Calculated properties

r²SCAN gives cubic GeS8V4 (remark: the magnetic order is undecided) a largest site-resolved magnetic moment of 1.38 μ_B and a saturation magnetization of 0.00 T. In the lab, GeS8V4 (F-43m) shows an ordered moment of 0.5 μB (for V, neutron diffraction). r²SCAN predicts that CsCuCoF6 (C2/c) has a largest site-resolved magnetic moment of 2.96 μ_B, a saturation magnetization of 0.00 T and a lowest energy among non-FM spin configurations, referenced to FM of -56 meV per magnetic atom. r²SCAN predicts that CoRh2Se4 (C2/m) has a largest site-resolved magnetic moment of 2.19 μ_B, a saturation magnetization of 0.00 T, a spin polarization ratio at the Fermi energy (absolute value) of 0.00 % and a lowest energy among non-FM spin configurations, referenced to FM of -83.8 meV per magnetic atom. r2SCAN+U+rVV10 gives CrCu6O8 (Fm-3m) a largest site-resolved magnetic moment of 2.09 μ_B, a saturation magnetization of 0.00 T and a lowest energy among non-FM spin configurations, referenced to FM of -35 meV per magnetic atom.